According to DFT (PBEsol), Co₃Ge₂RuSi₂Y₂ (Pm) (2:2 superlattice) (remark: doubtful) has a net magnetization of 0.04 Bohr magnetons per atom.
At the DFT (r2SCAN) level, O₃Sr₂V (P-3m1) (remark: not the ground state) shows a net magnetization of 0.50 Bohr magnetons per atom.